AgAlSiTe4 (space group I-4, no. 82) by PBEsol -> average electron effective mass 0.41 mₑ
Li2SiTeO6 (space group R3) by HSE06 -> average electron effective mass 0.65 mₑ
Sr2PbS3 (space group P-3m1, no. 164) by WC -> average electron effective mass 0.30 mₑ
MgCd2HgSe4 (space group P3m1) by r2SCAN-L -> average electron effective mass 0.08 mₑ